Formula; Symmetry; Case; Theory; Remark; Result
hexagonal La₂O₃; P3̄m1; Hᵢ–v(O) complex, charge -3, spin 1, on the O site with 4 La at a mean 2.39 Å, about C3v symmetry; r2SCAN on HSE06 geometries; not fully relaxed; "N↑ − N↓ summed over all H atoms 0.03 electrons; N↑ − N↓ summed over all La atoms 1.16 electrons; N↑ − N↓ summed over all O atoms 0.81 electrons"
m-O₂Zr; -; Hᵢ–Si(Zr) complex, q = 0, S = 1/2, approximately C1 symmetry; DD-PBE0 on HSE06 geometries; this charge is never the stable one; "N↑ − N↓ summed over all H atoms 0.23 electrons; N↑ − N↓ summed over all O atoms 0.35 electrons; N↑ − N↓ summed over all Si atoms 0.39 electrons; N↑ − N↓ summed over all Zr atoms 0.03 electrons"